orthorhombic Sr3Ni7N4 (Immm)
functional: r2SCAN
bulk modulus B: 108 GPa

orthorhombic ZnBeO2 (Pna21)
functional: HSE06
calculated minimum direct band gap: 4.79 eV

Zr2ZnIn3 (Cmmm)
functional: r²SCAN+rVV10
bulk modulus B: 99 GPa

Cu3SbSe4 (I-42m)
functional: r²SCAN+rVV10
mass density: 5.85 g/cm³
energy relative to competing phases: 2 meV/atom
cohesive energy (E_coh): 3.47 eV per atom
density of states at the Fermi energy: 0.23 per eV per atom
measured: density = 5.77 g/cm³ (stannite type, 298 K)

hexagonal Ni2Ge (P63/mmc)
functional: r2SCAN
net magnetization: 0.00 μB per atom

rhombohedral Ag6(TeO6)(O2) (R-3)
functional: r2SCAN
lowest phonon frequency ω_min across Γ (acoustic modes excluded) and the cell-doubling q-points from r2SCAN: 23 cm⁻¹

rhombohedral Pb3CdSe4 (R-3m), temperature: 600, bands: hse06, carriers: electrons, doping: 19
functional: AMSET without the carriers' screening of phonons (r²SCAN's bands fitted to HSE06's, with spin-orbit coupling)
electron mobility at 600 K (AMSET): 49 cm²/(V s)
electron drift mobility along the second-best axis at T = 600 K from AMSET: 54 cm²/(V s)
relative contribution of polar optical phonons to electron scattering in the pure crystal at 600 K: 96 %
Fröhlich scattering rate for electrons in the pristine material at 600 K: 135.3 per ps
μ_n from AMSET at 600 K and 10¹⁹ electrons/cm³: 45 cm²/(V s)
electron conductivity σ_n at 600 K (10¹⁹ electrons/cm³, AMSET): 73 S/cm

Zr4Pd2O (Fd-3m), wavelength: 633, thickness: 10
functional: PBEsol, for the best-conducting or the mean polarisation
remark: above a zero of ε1 at 0.46 eV that is too damped to count
lowest plasmon excitation energy (polarization-averaged or polarized along the best-conducting direction): 13.74 eV

spiroffite-type Co2Te3O8
functional: r²SCAN+U
shear modulus: 29 GPa
Young's modulus (Y): 74 GPa

orthorhombic YSbSe3 (Pnma)
functional: r²SCAN+rVV10
volume per atom: 26.1 Å³/atom

orthorhombic BiSb2Se4(0 1 1) (Cmcm)
functional: r²SCAN+rVV10
surface energy σ: 0.27 J/m^2

Ba4GaO (Cmcm), (112) surface
functional: r2SCAN
surface energy σ: 0.23 J/m^2

Nb2AlC MAX phase (P63/mmc)
functional: r2SCAN
ρ(300 K): 16.2 micro-ohm cm
measured: resistivity = 29 μΩ cm (300 K)

NaLi2ErI6 (C2)
functional: r²SCAN+rVV10
remark: without LO-TO splitting
highest phonon wavenumber at q = 0 (without LO–TO splitting): 230 cm⁻¹

orthorhombic YCu4Si2 (Cmmm)
functional: r2SCAN
shear modulus: 68 GPa
Young's modulus (Y): 173 GPa

orthorhombic Cu2MgSiS4(0 1 0) (Pmn21)
functional: r2SCAN
surface energy σ: 0.27 J/m^2